formula & space group & system & method & remark & result \\
\hline
hexagonal SnZr₄C₂Sb & P-6m2, hexagonal & - & r²SCAN+SOC & - & density of states within about 0.4 eV of the Fermi level 0.404 states/eV per atom \\
monoclinic ordered AlAs₀.₂₅P₀.₂₅Sb₀.₅ & P2/m, monoclinic & - & GGA-PBEsol & - & density of states within about 0.4 eV of the Fermi level 0.351 states/eV per atom; energy of mixing from Al2AsSb and Al2PSb in the R-3m structure 4.103 meV/atom \\
cubic Mn₄VHf & F-43m, cubic & neutral vacancy on the vanadium sublattice (v_V), 24-atom cell & r²SCAN & doubtful & density of states within about 0.4 eV of the Fermi level 0.938 states/eV per atom; spin polarisation near the Fermi level -4.08 %; net spin moment of the cell 26.5 μB; largest spin moment on one atom 2.575 μB \\
tetragonal Al₃Zn₄AgBa₂ & P-4m2, tetragonal & - & r²SCAN & - & density of states within about 0.4 eV of the Fermi level 0.474 states/eV per atom \\
Ti6Pb2O & P-3m1 & Ge substituting for Pb, 1 in 6 & HSE & - & density of states within about 0.4 eV of the Fermi level 0.597 states/eV per atom \\
hexagonal Mn₃Cu₉La₂As₇ & P-6, hexagonal & barium-for-lanthanum substitution (BaLa) (18-fold site), 1 in 4 & GGA-PBEsol & not the ground state & density of states within about 0.4 eV of the Fermi level 0.380 states/eV per atom; spin polarisation near the Fermi level -10.83 %; net spin moment of the cell 24.55 μB; largest spin moment on one atom 3.686 μB \\
tetragonal Zr₈CN₇ & P4/mmm, tetragonal & neutral vacancy on the nitrogen sublattice (VN) (site 4 of 4), 32-atom cell & rMS-RPBEl & - & density of states within about 0.4 eV of the Fermi level 0.318 states/eV per atom \\
orthorhombic Ga₂La₅ & Ibam, orthorhombic & - & WC & - & density of states within about 0.4 eV of the Fermi level 1.139 states/eV per atom \\
hexagonal Ni₇Co & P-6m2, hexagonal & neutral cobalt antisite on the nickel site (CoNi) (site 3 of 3), 24-atom cell & HSE & doubtful: the cells may be in different spin or electronic states, so their differences needn't come from the stated change & density of states within about 0.4 eV of the Fermi level 0.281 states/eV per atom; spin polarisation near the Fermi level -31.33 %; net spin moment of the cell 24.32 μB; largest spin moment on one atom 2.185 μB \\
In3AlN3As & P3m1 & - & DFT-LDA & - & density of states within about 0.4 eV of the Fermi level 0.073 states/eV per atom \\
hexagonal zirconium monophosphide & - & scandium-for-zirconium substitution (ScZr), 25% Sc & rSCAN & - & density of states within about 0.4 eV of the Fermi level 0.341 states/eV per atom \\
La2CuSi2 & C2/m & Sb substituting for Si (3-fold site), 1 in 12 & HSE & - & density of states within about 0.4 eV of the Fermi level 0.496 states/eV per atom \\
orthorhombic BiZrHf & Pnma, orthorhombic & - & optB88-vdW & - & density of states within about 0.4 eV of the Fermi level 0.788 states/eV per atom \\
YCu6O8 & Fm-3m & - & LDA+U & - & density of states within about 0.4 eV of the Fermi level 0.434 states/eV per atom \\
trigonal IrGe₄ & P3₁21, trigonal & - & GGA-PBEsol & - & density of states within about 0.4 eV of the Fermi level 0.253 states/eV per atom \\
orthorhombic LaTiO3 & Pnma & Cd substituting for La, 25% Cd & rev-vdW-DF2 & - & density of states within about 0.4 eV of the Fermi level 0.438 states/eV per atom \\
monoclinic SnIn₂CaTe₄ & P2/m, monoclinic & magnesium-for-indium substitution (MgIn) (site 2 of 2), 1 in 8 & rev-vdW-DF2 & - & density of states within about 0.4 eV of the Fermi level 0.394 states/eV per atom \\
Pt6TeSe5 & R32 & - & mBEEF & - & density of states within about 0.4 eV of the Fermi level 0.523 states/eV per atom \\
PdIn & Pm-3m & - & DFT-LDA & - & density of states within about 0.4 eV of the Fermi level 0.343 states/eV per atom \\
tetragonal Zn₅ScMg₄ & P4/mmm, tetragonal & - & HISS & doubtful & density of states within about 0.4 eV of the Fermi level 0.293 states/eV per atom \\
tetragonal Al₄ZnAg₃Ba₂ & P-4m2, tetragonal & neutral vacancy on the aluminum sublattice (VAl) (site 1 of 3), 30-atom cell & HSE & - & density of states within about 0.4 eV of the Fermi level 0.504 states/eV per atom \\
tetragonal Zn₈Pd & I4/mmm, tetragonal & lithium-for-zinc substitution (LiZn) (next to 2 Pd and 10 Zn), 1 in 24 & WC & - & density of states within about 0.4 eV of the Fermi level 0.243 states/eV per atom \\
Ca4Cu3Zn & Pmm2 & neutral Zn vacancy, 32-atom cell & rev-vdW-DF2 & - & density of states within about 0.4 eV of the Fermi level 0.621 states/eV per atom \\
tetragonal Zn₃PtLa₄ & P4/mmm, tetragonal & neutral vacancy on the platinum sublattice (VPt), 32-atom cell & r²SCAN & - & density of states within about 0.4 eV of the Fermi level 0.892 states/eV per atom \\